We ran PBEsol on a neutral C vacancy (site 5 of 6) in Nb3WSi2C6 (P3m1, trigonal) (supercell size: 36 atoms, reference: pure elements) and found that its energy of formation is 1.27 eV. We ran PBEsol on the (10-10) surface of Co3PtNi3 (P63/m) (11.5 Å film) and found that its total magnetic moment per atom is 1.12 μB/atom. When PtPdNi2 (R-3m) is calculated with r2SCAN, the electronic density of states near the Fermi level (within about 0.2 eV) is 0.974 states/eV per atom, the electron spin polarization in an energy window around EF is -39.11 % and the maximum spin magnetic moment on a single atom is 0.983 μB. When the (100) surface plane of La2ScGe2 (P4/mbm, tetragonal) (7.5-Å-thick slab) is calculated with r2SCAN, the surface formation energy is 1.30 J m-2.